DFT results

At the LDA on r2SCAN+rVV10 geometries level, a freestanding (100)-oriented film of TiO$_2$ in the α-PbO$_2$ structure (Pbcn, 6 cation layers thick) (indexing cell 4.5 Å × 5.5 Å × 4.9 Å, HF uptake of 1 per 27 Å² per side) (remark: not checked against measurements; sensitive to the arrangement of H) shows a magnitude of the difference between its faces' vacuum levels of 0.01 eV.
According to DFT-HSE06, a substitutional Au impurity (AuGe) in diamond-cubic Ge [Fd$\bar{3}$m] (at the measured lattice, charge -2, spin 1/2, about Cs symmetry, nucleus: Au with 4 Ge at 2.42 to 2.45 Å, part of the defect, 2.45 Å from the atom with the most spin) (remark: transition-metal guests' couplings missed their lab check; sensitive to the k-mesh; rough, as it's sensitive to the k-mesh; the orbital term is left out, and may be large) has a principal ¹⁹⁷Au hyperfine value (smallest in size) of 5.96 MHz, a principal ¹⁹⁷Au hyperfine value (middle in size) of -36.5 MHz, a principal ¹⁹⁷Au hyperfine value (largest in size) of -41.0 MHz and a core-polarization part of the isotropic ¹⁹⁷Au hyperfine coupling of -8.59 MHz.
At the DD-r2SCAN level, substitutional C on the O site (CO) in baddeleyite (ZrO$_2$) (on O bonded to 3 Zr at 2.09 Å on average, magnetization 1 μB per cell at charge +1 and 0 μB per cell at charge 0, not the lowest-energy form at charge 0) (remark: one charge is never the lowest (negative U); the host also self-traps holes; such values missed their lab check) shows a vertical emission energy if radiative (hole capture at charge 0) of 2.84 eV and a vertical photoionization energy (hole release from charge +1) of 4.98 eV.
At the DFT-HSE06 level, an As–Zn defect pair (AsN–ZnGa) in alpha-GaN (charge 0, spin 1/2, about Cs symmetry, nucleus: Ga with 4 N at 1.93 to 1.97 Å, 3.24 Å from the atom with the most spin) shows a quadrupole coupling eQVzz/h of ⁶⁹Ga of -8.41 MHz, a field-gradient asymmetry η of 0.53, a net spin on the atom (in its Voronoi cell) of -0.001 electrons and a net s spin on the atom (in its PAW sphere) of -0.001 electrons.